Computed values

When In on C's site in C in Fd-3m (charge -1, no free-carrier scattering) is calculated with r2SCAN + T-matrix and Boltzmann transport (remark: this method missed its lab check on dopants that give free carriers), the concentration of defects at which the phonon thermal conductivity at 300 K falls by 10% is 1.2e+18 cm^-3 and the concentration of defects at which the phonon thermal conductivity at 300 K falls by 50% is 1.8e+19 cm^-3.